Calculations on ZnNaP(100) (space group P4/nmm) (10.0 Å film) with SevenNet-l3i5+D3(BJ) (machine-learned potential) yield a surface energy of 0.7 J/m2.
Calculations on LuY2LaO6 (space group Cm) with MACE-MPA-0 (machine-learned potential) yield a shear modulus (Hill average) of 43.37 GPa, a Young's modulus (Hill average) of 113.8 GPa, a highest zone-centre vibration of the computed cell of 566.9 cm⁻¹, an energy of mixing from La3LuO6 and Y3LuO6 in the Cm structure of 13.25 meV/atom, a Poisson's ratio (Hill average) of 0.312 and a longitudinal speed of sound in a polycrystal of 4.833 km/s.
Calculations on Ge3C (space group Cm) with RPBE yield a calculated gap between filled and empty levels of 0.000 eV.
With HSE06 hybrid DFT, we obtain for a sheet of W2Se3Te (space group P21/m) (2 layers) a calculated smallest direct gap of 1.759 eV.
Calculations on Ga2InN3(100) (space group Cmc21) (9.9 Å film) with DFT (PBEsol) yield an ionization energy of 6.1 eV.
With DFT (PBEsol), we obtain for Mn2IrGe (space group F-43m) a density of states within about 0.2 eV of the Fermi level of 0.721 states/eV per atom, a mean Fermi velocity of 2.076 10⁵ m/s, a spin polarisation near the Fermi level of 97.93 % and a largest spin moment on one atom of 2.880 μB.
Calculations on ordered Ba0.5Sr0.5Si2(110) (space group C2221) (20.0 Å film) with PET-MAD-S 1.6+D3(BJ) (machine-learned potential) yield a surface energy of 1.0 J/m2.
Calculations on Bi substituting for Sn in SnSi5 (space group P3m1) (1 in 4) with r2SCAN+rVV10 (remark: doubtful: it includes the strain energy of another functional's geometry) yield a substitution energy of 1.2 eV.
With optB86b-vdW, we obtain for ZnLiPTeSe3 (space group P1) a calculated band gap of 1.1 eV.
With PBE+D3(BJ), we obtain for substitutional Te on the Sb site (site 6 of 7) in Ga2In5Sb7 (space group R3m) (14.3% Te) (remark: doubtful) a density of states within about 0.4 eV of the Fermi level of 0.209 states/eV per atom.
With DFT (PBEsol), we obtain for ordered W1.5Mo0.5Ru (space group Amm2) a calculated band gap of 0.0 eV.
With HSE06@PBE, we obtain for theta-aluminium oxide(001) (11.0 Å film) an ionization energy of 7.9 eV.